Computed values

| Compound | Symmetry | Theory | Result |
|---|---|---|---|
| BiCuZrS₄ | Imma | r2SCAN | hole effective mass along the c axis 0.44 m0; effective mass of holes in the b direction 0.73 m0; effective hole mass parallel to a 0.91 m0 |
| Mg₂Cr₃O₈ | P1̄ | r2SCAN+U | mh* (14° from c) 1.5 m0; hole effective mass at 4° from the normal to the ac plane 4.2 m0; m* of holes at 15° from the a-axis 11 m0 |
| TlNiCoCl₆ | P312 | r2SCAN+U+rVV10 | hole effective mass in the ab plane 1.5 m0; hole effective mass along the c axis 0.81 m0 |
| Cs₂PbO₂ | P1̄ | r2SCAN+rVV10 | hole effective mass at 9° from the normal to the ac plane 1.2 m0; m* of holes at 8° from the a-axis 3.5 m0; hole effective mass mh* normal to the (001) plane 33 m0 |